First-principles data

## NbB2 (P6/mmm), O migration by the interstitial mechanism, at the highest saddle for diffusion within the (001) plane, O next to 1 B
DFT (r2SCAN) results
remark: the real crystal is probably full of vacancies, unlike this ideal one
shortest O-B distance: 1.41 Å
distance of O from the nearest ideal B site: 1.07 Å
length of O's hop: 1.05 Å